Simulation summary

Q: What does r2SCAN give for trigonal Dy₄MgBi₅ intermetallic (space group P3̄m1)?
A: The formation enthalpy is -0.90 eV per atom.

Q: What does r2SCAN+rVV10 give for orthorhombic radium platinum iodide Ra₂PtI₂ (space group Pnma)?
A: The formation enthalpy is -1.45 eV per atom.

Task: estimate the r2SCAN result for cubic manganese platinum indium nitride Mn₆PtInN₂ (space group Fm3̄m).
Answer: formation enthalpy -0.48 eV per atom

Q: What does r2SCAN+rVV10 give for tetragonal tantalum nickel osmium selenide Ta₅Ni₂OsSe₂ (space group P4mm)?
A: The formation enthalpy is -0.36 eV per atom.

Task: estimate the r2SCAN result for tetragonal Ti₄SiB (space group P4/nbm).
Answer: formation enthalpy -0.56 eV per atom

Task: estimate the PBE result for orthorhombic chromium fluoride Cr₂F₅ (space group Cmmm).
Answer: formation enthalpy -2.45 eV per atom

Task: estimate the r2SCAN result for monoclinic calcium bismuth scandium telluride CaBiSc₃Te₄ (space group P2/m).
Answer: formation enthalpy -1.40 eV per atom

Q: What does r2SCAN+rVV10 give for monoclinic LaNCl (space group C2/m)?
A: The formation enthalpy is -2.04 eV per atom.

Q: What does r2SCAN+D4 give for stibnite Sb₂S₃?
A: The formation enthalpy is -0.32 eV per atom.
In the lab, it shows a formation enthalpy of -36 kcal/mol (298 K).

Q: What does PBE give for cubic cesium chromium chloride CsCrCl₃ (space group Pm3̄m)?
A: The formation enthalpy is -1.43 eV per atom.

Task: estimate the r2SCAN+U result for FeSiO2(OH)2 (space group Pm).
Answer: formation enthalpy -1.85 eV per atom

Task: estimate the r2SCAN+rVV10 result for BaRhSi (space group P4/nmm).
Answer: formation enthalpy -0.83 eV per atom

Q: What does r2SCAN+rVV10 give for monoclinic calcium beryllium tungsten nitride Ca₂BeWN₄ (space group C2)?
A: The formation enthalpy is -1.13 eV per atom.

Task: estimate the r2SCAN result for trigonal AgAu₂In₂ intermetallic (space group P3̄m1).
Answer: formation enthalpy -0.22 eV per atom

Task: estimate the r2SCAN result for hexagonal ScFe₂Co₃ intermetallic (space group P6/mmm).
Answer: formation enthalpy -0.15 eV per atom

Q: What does HSE06 give for rhombohedral barium platinum fluoride BaPtF₆ (space group R3̄m)?
A: The formation enthalpy is -2.55 eV per atom.

Q: What does PBE give for tetragonal CaNi₄Pt₄Al₄ intermetallic (space group I4/mmm)?
A: The formation enthalpy is -0.64 eV per atom.

Task: estimate the r2SCAN result for trigonal CsSbP₂O₇ (space group P312).
Answer: formation enthalpy -2.11 eV per atom

Q: What does r2SCAN give for tetragonal uranium tantalum nitride U₃TaN₄ (space group I4/mmm)?
A: The formation enthalpy is -1.39 eV per atom.

Task: estimate the r2SCAN result for orthorhombic sodium calcium zinc arsenide Na₂CaZnAs₂ (space group Pmc2₁).
Answer: formation enthalpy -0.84 eV per atom

Q: What does HSE06 give for LiLuO2 (space group Pnma)?
A: The formation enthalpy is -3.03 eV per atom.

Task: estimate the r2SCAN result for TaAuZn (space group F-43m).
Answer: formation enthalpy 0.10 eV per atom

Task: estimate the r2SCAN result for monoclinic cesium scandium sulfide Cs₄Sc₅S₁₀ (space group C2/m).
Answer: formation enthalpy -1.93 eV per atom

Q: What does PBE give for tetragonal Sm₂O₂Te (space group I4/mmm)?
A: The formation enthalpy is -2.89 eV per atom.

Q: What does r2SCAN+U give for tetragonal cesium titanium fluoride CsTiF₄ (space group P4/mmm)?
A: The formation enthalpy is -3.54 eV per atom.

Q: What does r2SCAN give for Hf6RhAs2 (space group P-62m)?
A: The formation enthalpy is -0.80 eV per atom.

Q: What does r2SCAN+U give for wakefieldite (CeVO₄)?
A: The formation enthalpy is -3.19 eV per atom.

Task: estimate the r2SCAN result for cubic Y₃Au₄In₅ intermetallic (space group P4̄3m).
Answer: formation enthalpy -0.66 eV per atom

Task: estimate the r2SCAN result for tetragonal calcium vanadium sulfide Ca₂V₃S₅ (space group P4₂/m).
Answer: formation enthalpy -1.64 eV per atom

Task: estimate the r2SCAN result for trigonal cadmium gold gallium oxide Cd₂AuGaO₄ (space group P3̄m1).
Answer: formation enthalpy -1.10 eV per atom

Q: What does r2SCAN+D4 give for Hg2AuS2F (space group P21)?
A: The formation enthalpy is -0.59 eV per atom.

Q: What does r2SCAN give for tetragonal KIOF₄ (space group P4/n)?
A: The formation enthalpy is -1.87 eV per atom.